CaBaSi in Pnma (300 K) was studied in r²SCAN, where its ω at 50% κph accumulation equals 35 cm^-1 and its ω at 90% κph accumulation equals 141 cm^-1.

CrTiAsO6 in P-31c (at 600 K) was studied in r²SCAN+U, where its ω at 50% κph accumulation equals 94 cm^-1 and its ω at 90% κph accumulation equals 250 cm^-1.

V2Cr2MgS8 in Imm2 (300 K) was studied in r²SCAN, where its ω at 50% κph accumulation equals 45 cm^-1 and its ω at 90% κph accumulation equals 119 cm^-1.

Within r²SCAN, Ti2Ni2SnSb in I-42d (at 600 K) is found to have an ω at 50% κph accumulation of 73 cm^-1 and an ω at 90% κph accumulation of 134 cm^-1.